At the harmonic transition-state theory on RPBE//rev-vdW-DF2 level, the elementary step HCOOH* → CHOH* + O* over Ru(0001) in the presence of 1.3 adsorbed PhEt molecules per nm² (1.59 nm² cell, PhEt: ethylbenzene) shows a log10 of the forward rate constant in s⁻¹ (200 °C) of 1.7, a log10 of the forward rate constant in s⁻¹ (300 °C) of 3.5 and a log10 of the forward rate constant in s⁻¹ (400 °C) of 4.8.